r2SCAN run on Y10In3Te3 [P-62m], neutral vacancy on the Te sublattice, supercell of 32 atoms finished: density of states within about 0.4 eV of the Fermi energy = 0.781 states/eV per atom
HSE06 run on Zr3PtN [Cmcm], neutral vacancy on the Zr sublattice (14-fold site), supercell of 30 atoms finished: density of states within about 0.4 eV of the Fermi energy = 0.482 states/eV per atom
optB88-vdW run on Y2Pt2Bi [P4/mbm] (remark: doubtful) finished: density of states within about 0.4 eV of the Fermi energy = 0.427 states/eV per atom
HSE06+D3(BJ) run on Hf3Zr2S8Te2 [P-3m1], Cl at the S position (site 1 of 4), site fraction 1/32 finished: density of states within about 0.4 eV of the Fermi energy = 0.182 states/eV per atom
r2SCAN run on Ta4FeP [P4/mcc], W substituting for Ta, 1 in 16 finished: density of states within about 0.4 eV of the Fermi energy = 0.722 states/eV per atom
LDA run on L12 AuCu3 finished: density of states within about 0.4 eV of the Fermi energy = 0.293 states/eV per atom
PBEsol run on In3Bi3Se3S5 [P1] finished: density of states within about 0.4 eV of the Fermi energy = 0.245 states/eV per atom, In3Bi3Se8–In3Bi3S8 mixing energy (R-3m endmembers as reference) = 3.848 meV per atom
HISS run on Hf2Ti3CN4 [I4mm], P at the N position (site 2 of 4), site fraction 1/20 finished: density of states within about 0.4 eV of the Fermi energy = 0.290 states/eV per atom
N12 run on ScRuFe2C [P4/mmm] finished: density of states within about 0.4 eV of the Fermi energy = 0.963 states/eV per atom, spin polarization near E_F = -50.72 %, max. atomic spin moment m_s = 1.511 μB
HSE06 run on La2RuAgC [P4/mmm] finished: density of states within about 0.4 eV of the Fermi energy = 0.405 states/eV per atom
optB86b-vdW run on Pd4Cu [Fmmm] finished: density of states within about 0.4 eV of the Fermi energy = 1.403 states/eV per atom
r2SCAN run on Ta2Nb [I4/mmm] finished: density of states within about 0.4 eV of the Fermi energy = 1.307 states/eV per atom